DFT results

Formula; Symmetry; System; Theory; IP [eV]
CdAg2SiS3Te (010) surface; Cm, #8; 3.9-Å-thick slab; optB88-vdW; 5.36